Computed values

Formula  Case  Theory  Remark  Result
GaN (wurtzite), Y content 8.33% of cation sites  (0001) thin film under +2% biaxial strain, one quasirandom Ga44Y4N48 supercell  r²SCAN+rVV10  -  effective coordination number (ECN) of Ga 4.0; average bond length of Ga 1.970 Å; effective coordination number (ECN) of Y 4.1; average bond length of Y 2.226 Å; effective coordination number (ECN) of N 3.9; average bond length of N 1.979 Å
amorphous MoO3 with 4.1 OH per nm² (a model of molybdenum's native oxide), carrying the product of Mo(CO)6 → Mo(CO)5* + CO  H2 adsorbed, 1.46 nm² surface unit cell  transition-state theory on optB88-vdW//r²SCAN+rVV10  not checked against measurements; one patch of a glass that a learned potential made; the precursor's own reaction is doubtful  log10 of the rate constant for non-dissociative desorption in s⁻¹ at 150 °C 12.7; log10 of the rate constant for non-dissociative desorption in s⁻¹ at 250 °C 12.8; log10 of the rate constant for non-dissociative desorption in s⁻¹ at 350 °C 12.9; log10 of the rate constant for non-dissociative desorption in s⁻¹ at 450 °C 12.9